compound; space group; theory; result
orthorhombic CNb3P; Cmcm; DFT (r2SCAN); "Nb 4d PDOS at E_F (states/eV/Nb atom) 0.76; C 2p PDOS at E_F (states/eV/C atom) 0.14; P 3p PDOS at E_F (states/eV/P atom) 0.11"
Na2MgPuS4; P2/m; DFT (r2SCAN); "electron effective mass along a direction 13° from [001] 8.8 mₑ; effective mass of electrons along the crystallographic b axis 15 mₑ; effective mass of electrons at an angle of 13° to the normal of the (100) plane 30 mₑ"
orthorhombic Cl3I2Np; Imm2; hybrid DFT (HSE06); calculated E_g (direct) 0.62 eV
monoclinic CuGaPt3; C2/c; DFT (r2SCAN); "stiffness coefficient c44 76.8 GPa; stiffness coefficient c55 47.1 GPa; stiffness coefficient c66 83.1 GPa; stiffness coefficient c15 39.4 GPa; stiffness coefficient c25 -34.0 GPa; stiffness coefficient c35 25.1 GPa"
rhombohedral BaO6Se2Sr; R-3; DFT (r2SCAN); "K/μ 2.54; longitudinal sound velocity 4.10 km/s; S-wave velocity V_S 2.08 km/s; average sound velocity 2.34 km/s; T_Debye 266 K; κ_ph,min 0.67 W m-1 K-1"
Cu2OsCl6; R-3; r²SCAN+rVV10; calculated energy gap including spin-orbit interaction 0.00 eV
triclinic C8H7CuIN3; P-1; r²SCAN+rVV10; formation energy -0.04 eV per atom
cubic GaPtSb; F-43m; DFT (r2SCAN); "CIELAB lightness L* 76; CIE 1976 a* coordinate -4; CIELAB b* (+ yellow, − blue) -6; chroma in the CIE L*a*b* colour space 7"
YTi3Bi4; Fmmm; DFT (r2SCAN); "volume-normalised absorption cross-section of a small spherical particle in water over 400–700 nm 13 μm²/μm³; volume-normalised absorption cross-section of a small spherical particle in water over 700–1350 nm 3.8 μm²/μm³"
UNiGe; Pnma; DFT (r2SCAN); "n(U 6d) per atom summed over filled states 2.8; uranium 6d band centre (filled states only, Fermi level at zero) -3.15 eV; n(U 5f) per atom summed over filled states 2.9; uranium 5f band centre (filled states only, Fermi level at zero) -0.88 eV; n(Ni 3d) per atom summed over filled states 8.8; nickel 3d band centre (filled states only, Fermi level at zero) -2.26 eV"
hexagonal Ca5Ga5Sn; P-6m2; DFT (r2SCAN); "interband contribution to ε_2 at 3 eV 12; interband contribution to ε_2 at 5 eV 6.4"
orthorhombic CaGa4LaRh2; Amm2; DFT (r2SCAN); "stiffness coefficient c11 102 GPa; stiffness coefficient c12 99.1 GPa; stiffness coefficient c13 45.1 GPa; stiffness coefficient c22 152 GPa; stiffness coefficient c23 55.1 GPa; stiffness coefficient c33 86.6 GPa"